HSE06 run on gallium on the silicon site near the interface of SiO2 on polar-face GaN, 5.7 Å from the N-face GaN (000-1) interface (interface 2) into the amorphous SiO2, bonded to 4 O (remark: one site in one model; this method missed its lab check) finished: defect transition level above the valence band of GaN for charge 0 → -1, without lattice relaxation after the transition = 2.20 eV, E_relax after vertical transition (0 → -1) = 1.61 eV, mass-weighted distortion ΔQ (0/-1) = 3.5 amu^½ Å